{"compound": "Bi-I", "method": "PBEsol+SOC", "remark": "doubtful", "density of states within about 0.2 eV of the Fermi level [states/eV per atom]": 0.071}
{"compound": "ordered Sb2Te2.5Se0.5(010) slab", "space_group": "Cm, monoclinic", "system": "4.2 Å thick", "method": "LDA", "electron affinity [eV]": 3.70}
{"compound": "Co2PtNi2(11-20) slab", "space_group": "R3m, rhombohedral", "system": "5.1 Å thick", "method": "GGA-PBEsol", "calculated band gap [eV]": 0.00}
{"compound": "Al2InB3As6", "space_group": "Cm, monoclinic", "method": "WC", "mean electron mass [electron masses]": 0.11}
{"compound": "CoCuSi4", "space_group": "R-3m", "system": "Ni substituting for Co, 1 in 4", "method": "PET-OMat-S (machine-learned potential)", "substitution energy [eV]": 0.52}
{"compound": "Al3Ga5As8", "space_group": "Cm", "method": "GGA-PBE", "energy of formation [eV per atom]": -0.40}
{"compound": "β-Ag2Te(001) slab", "system": "11.4 Å thick", "method": "GGA-PBEsol", "work function [eV]": 4.17}
{"compound": "ordered Cd0.25Hg0.75Te", "space_group": "Pmm2, orthorhombic", "system": "neutral cadmium-on-mercury antisite defect (site 1 of 4), 32-atom simulation cell", "method": "LDA", "calculated gap between filled and empty levels [eV]": 0.000}